DFT results

HSE06+D3(BJ) gives Nb3 O10 V1 (#6) an electron effective mass m* of 1.73 m0. LDA gives Au1 F4 Li1 (#140) (remark: doubtful) an electron effective mass m* of 1.46 m0. LDA gives K1 O2 Tl1 (#164) an electron effective mass m* of 0.30 m0. r2SCAN gives Ba1 Cd2 O4 Rb2 (#12) an electron effective mass m* of 0.44 m0. LDA gives Cu1 S3 Sr1 Y1 (#63) an electron effective mass m* of 0.69 m0. r2SCAN predicts that Sc2SnSeS3 (Cm) has an electron effective mass m* of 0.45 m0. WC gives Al2BP2As (P3m1) an electron effective mass m* of 0.34 m0. r2SCAN predicts that Al3 Ga1 In2 P4 Sb2 (#8) has an electron effective mass m* of 0.15 m0.